Calculated properties

## Sn₄PbSi₃ (R3m, No. 160)
r2SCAN results
volume: 30 Å³ per atom

## Ba₄GeS₅ (I4, No. 79)
PBEsol results
volume: 30 Å³ per atom

## MgZnSe2 (P3m1)
r2SCAN results
volume: 24 Å³ per atom

## Sr₃Zn₃Bi₂AsH₃ (R3, No. 146)
HSE06 results
volume: 21 Å³ per atom